DFT results

wurtzite gallium nitride [P6₃mc], Al–N defect pair (Al_Ga–Nᵢ), charge 0, spin 1/2, about C1 symmetry, nucleus: Ga with 4 N at 1.91 to 1.95 Å, 5.38 Å from the atom with the most spin by PBEsol on HSE06 geometries → quadrupole coupling eQVzz/h of ⁶⁹Ga 6.10 MHz, net spin on the atom (in its Voronoi cell) 0.003 electrons